Simulation summary

formula & space group & system & functional & remark & result \\
\hline
Ga2O3 in the amorphous state & - & O atom (bonded to 3 Ga; 3.33 Å from the defect) at interstitial H (charge -1; as a hydroxyl; nearest metals Ga at 2.5 Å, Ga at 2.6 Å, Ga at 2.9 Å, Ga at 3.2 Å and Ga at 3.2 Å) & HSE06 on r2SCAN geometries & such values missed their lab check; a learned potential made the glass; it may ionize in a larger cell; metals trap two of the electrons & C_Q(¹⁷O) 5.24 MHz \\
hydroxylated (111)-oriented MgO slab with 13.1 bridged OH groups per nm² & - & C atom (bonded to 2 F, and to O of the surface) of intact adsorbed CF2, adsorbed at an areal density of 1.09/nm² & HSE06 ΔSCF on r2SCAN+rVV10 geometries & its lab check passed, but had no case like this; at best metastable, as a reacted form is lower & C 1s core ionization energy (relative to the vacuum level of the surface with no adsorbate, calibrated using one experimental peak) 291.70 eV \\
hydroxylated monoclinic ZrO2(-111) surface (4.5 bridging OH/nm²) & - & N atom (in C10H31N5Ta; bonded to H, 2 C and Ta; donating an H bond to O) of reacted Ta(NMe2)5 (turned into C10H31N5Ta (with H from the slab, on O)), adsorbed at an areal density of 0.75/nm² & r2SCAN ΔSCF on r2SCAN+rVV10 geometries & not checked against measurements; other products may be lower & N 1s BE shift, ref. N bonded to 2 C and Ta in gaseous Ta(NMe2)5, averaged over 5 such atoms 1.33 eV; initial-state part of the N 1s shift relative to N bonded to 2 C and Ta in gaseous Ta(NMe2)5, a mean over 5 such atoms 1.67 eV; final-state effect in the N 1s core-level binding energy shift with respect to N coordinated to 2 C and Ta in gas-phase PDMAT, averaged over 5 such atoms -0.34 eV \\
atomic H on tetragonal-phase MoSi2(112), Si termination, precovered by 7.3 H per nm² & - & surface cell area 1.65 nm² & r2SCAN+rVV10//rev-vdW-DF2 & the same calculation in rev-vdW-DF2 missed its lab check on clean surfaces; the clean surface's cell may differ in width & ΔE_ads relative to the clean surface (positive = weaker adsorption) 0.26 eV \\
OH-terminated amorphous HfO2 (6.7 OH nm⁻²) & - & Cl atom (bonded to Nb; Cl-Nb 2.31 Å) of intact adsorbed NbCl5, adsorbed at an areal density of 0.84/nm² & r2SCAN ΔSCF on r2SCAN+rVV10 geometries & its lab check passed, but had no case like this; one small patch, and a learned potential made the glass; a bond of the surface opens & Cl 2p3/2 core ionization energy (relative to the vacuum level of the surface with no adsorbate, calibrated using one experimental peak) 203.60 eV \\
gaseous CF3OCF=CF2 & - & name: perfluoro(methyl vinyl ether) & G0W0@ωB97X-D3(BJ)//ωB97X-D3(BJ) & - & ionisation energy of occupied level 7, counted from the highest, degenerate levels grouped 17.7 eV; ionisation energy of occupied level 8, counted from the highest, degenerate levels grouped 18.3 eV; ionisation energy of occupied level 9, counted from the highest, degenerate levels grouped 19.2 eV \\
C & Fd-3m & Be on C's site next to Mg on C's site, charge 0, spin 1, about C3v symmetry, nucleus: Mg with 1 Be at 1.90 Å and 6 C at 2.00 to 2.18 Å, part of the defect, 2.0 Å from the atom with the most spin & HSE & - & magnesium-25 quadrupole coupling constant eQV_zz/h -17.4 MHz; η_EFG 0.00; atomic spin population (Voronoi partitioning) 0.095 electrons; net s-electron spin within the atom's projector augmented-wave sphere -0.010 electrons; local p-channel spin population (PAW-sphere projection) 0.034 electrons; integrated d spin density inside the atomic PAW sphere 0.036 electrons \\
SiF3-H Si-H oxidation by H2O2 with HF, aqueous & - & multi-step oxidation pathway, 3 extra explicit waters, 1 mol L⁻¹ pre-associated etchant & ωB97M-V/C-PCM//B3LYP-D4 & this method missed its lab check; the change with temperature is unreliable & log10 of the per-bond transition state theory rate in s⁻¹ at 80 °C with 1 M preformed etchant complex -1.1 \\
the reaction SiH3OC(CH3)(CHC(CH3)(O))* → SiH2OC(CH3)(CHC(CH3)(O))* + H* on Ni/Si-terminated NiSi(010) (axes b < a < c) & - & - & harmonic transition-state theory on r2SCAN+rVV10//rev-vdW-DF2 & the same calculation in rev-vdW-DF2 missed its lab check on barriers; the barrier may be too low, as DFT didn't follow the whole path & common logarithm of the rate constant of the back reaction in s⁻¹ per site, at 300 °C and unit coverages 5.1; log₁₀ of the surface reaction probability per collision from the gas phase at 300 °C 0.0 \\
amorphous InGaZnO4 of low density (5.24 g/cm³) & - & Zn atom (bonded to 5 O; to 4 O without the defect; 3.78 Å from the defect) at an O vacancy holding one H (charge -1; as H on metal; the missing O was bonded to 2 In and 1 Zn; nearest metals In at 1.5 Å, In at 1.8 Å, Zn at 2.1 Å, Ga at 3.3 Å and Zn at 3.5 Å) & r²SCAN & not checked against measurements; a learned potential made the glass; it may ionize in a larger cell; metals trap two of the electrons, and in HSE06 such forms are almost never as stable as charge +1; without the cell's charged background, about 0.2 eV higher per unit of positive charge; with the core hole its sign may differ & initial-state zinc 1s core-electron binding energy minus its mean value in the film without defects 0.26 eV; Zn 1s binding energy shift in the initial-state approximation, relative to the same atom without the defect 0.10 eV \\
amorphous 3:1:1 indium-gallium-zinc oxide & - & O atom (bonded to 3 In at 2.07 to 2.11 Å), defect-free, melt-quenched sample 8 & r²SCAN & such values missed their lab check; a learned potential made the glass & C_Q(¹⁷O) 4.37 MHz; quadrupolar asymmetry 0.25 \\
clean Ir(111) & - & band of the symmetric C-H stretch of CH3 bonded to Ir (one mode per cell) at the reacting site after the step GaMe3 → GaMe2* + Me*, cell area 1.0 nm² & rev-vdW-DF2 & the product may have lower forms & mean bond distance of the stretching bonds 1.102 Å \\